Simulation summary

TiPtAu (I4mm) was studied in HSE06, where its theoretical band gap equals 0.00 eV. Nickel substituting for copper (Ni_Cu) in HfCu4Al (F-43m) (1-in-16 replacement) was studied in SCAN (remark: doubtful: it includes the strain energy of another functional's geometry), where its substitution energy equals -0.69 eV. Hf substituting for Ca in Ca2CuO3 (Immm) (1 in 10) was studied in r²SCAN+SOC, where its density of states within about 0.4 eV of the Fermi level equals 0.214 states/eV per atom. Within PBEsol, a slab cut parallel to the (100) plane of SrScP (≈10-Å-thick layer, indices in the ordered crystal's lattice basis) is found to have a lattice constant a of 4.157 Å, a lattice constant b of 9.429 Å, a mean distance to the nearest neighbour of 2.777 Å and a height between the outermost atoms of 8.748 Å. A neutral scandium monovacancy (V_Sc) (6-fold site) in Sc3GeN2 (P6_3/mmc) (36-atom supercell) was studied in r2SCAN, where its density of states within about 0.4 eV of the Fermi level equals 0.172 states/eV per atom. The (110) surface of RuCuAl3 (I4mm) (6.6 Å film) was studied in r2SCAN, where its surface energy equals 1.38 J/m². The (010) surface of Ca5LaN4 (C2/m) (5.4 Å thick film) was studied in HSE06 (remark: doubtful: it includes the strain energy of another functional's geometry), where its surface energy equals 1.11 J/m². Within r²SCAN+SOC, the (110) surface of VWGeSi3 (P4mm) (6.8 Å thick film) is found to have a work function of 4.27 eV. Within HISS, the (001) surface of RhSn4 (I4_1/acd) (17.4 Å thick film) (remark: doubtful) is found to have a work function of 4.55 eV. Within r2SCAN, the (110) surface of SrCaAg (C2/m) (12.1 Å thick film) is found to have a density of states within about 0.2 eV of the Fermi level of 0.762 states/eV per atom. A neutral chlorine interstitial (Cl_i) in RhTe6Cl3 (R-3c) (40-atom supercell) was studied in HSE06+D3(BJ), where its theoretical widest gap near the Fermi level equals 1.524 eV and its theoretical gap between filled and empty levels equals 0.000 eV. Within OFR2, a neutral platinum monovacancy (V_Pt) in Sr2PtPd3 (R-3m) (24-atom supercell) is found to have a density of states within about 0.4 eV of the Fermi level of 0.441 states/eV per atom.